Crystal	Space group	Case	Theory	Remark	Result	experimental value
Y4GeS3	R-3m	-	r²SCAN+rVV10	-	bulk modulus 87 GPa	-
CuGeSiAs3	Cm	-	HSE	-	net moment 0.0 μB/atom	-
Hg7Cd8RuTe8S8	P1	-	r²SCAN+rVV10	-	net moment 0.0 μB/atom	-
Ga2SiTe	I-42d	-	HSEsol	-	energy of formation -0.2 eV/atom	-
PtTe7Se32	P1	(10-1) surface	r²SCAN+rVV10	may be polar	surface energy 0.2 J/m2	-
Zr6PtBi2	P-62m	(11-21) surface	r²SCAN	-	surface energy 1.5 J/m2	-
Ag2CdSiSe4	Pmn21	-	HSE	-	energy of formation -0.5 eV/atom	-
MoIn3Al8Sb12	P1	(10-1) surface	r²SCAN	-	surface energy 0.6 J/m2	-
CaTi3Bi4(001) surface	Fmmm	-	RPBE	-	adsorption energy of CO by RPBE -0.304 eV	-
β-elemental tantalum(221) surface	P42/mnm	-	r²SCAN	-	surface energy 2.9 J/m2	Ta (bcc, Im-3m): mean surface energy = 2.8 J/m²
ScZr2N2	R-3m	-	r²SCAN	-	volume 14 Å³/atom	-
Rb3HgI5	I4/mcm	-	HSEsol	-	net moment 0.0 μB/atom	-